crystal & space group & system & method & result \\
\hline
LaCu5Sn & Pnma & - & r2SCAN & heat of formation -0.3 eV/atom \\
orthorhombic Ca4Ga6O12(O2) & Fmm2 & - & HSE06 & atomic volume 16 Å3/atom \\
MgIn2SiO4 & Cm & - & r2SCAN & net spin moment 0.0 μB per atom \\
LiAgF4 & Cmc21 & - & r²SCAN+rVV10 & heat of formation -1.9 eV/atom \\
monoclinic Na3Ti14N18 (sodium titanium nitride) & C2/m & (102) surface plane & r2SCAN & surface energy γ 1.0 J m⁻² \\
CuMgZnAlSe4 & I-4 & Li on Mg's site & the study of a defect (r²SCAN, against HSE06's band edges) & defect formation energy for a midgap Fermi level, minimized over the allowed atomic chemical potentials -0.03 eV \\
tetragonal LuCu2O4 (lutetium copper oxide) & I41/a & - & r²SCAN+U+rVV10 & ρ_calc 8.32 g/cm³; decomposition energy (negative if stable) -43 meV atom⁻¹ \\
tetragonal CuBe2AlTe4 (copper beryllium aluminum telluride) & I-4 & - & HSE06 & computed minimum vertical gap between the valence and conduction bands 2.39 eV; computed band gap including spin-orbit coupling 2.13 eV \\